First-principles data

HSE run on InS (Pm-3m) finished: computed band gap = 0.0 eV [lab value: InS (orthorhombic, Pnnm): band gap 1.9 eV]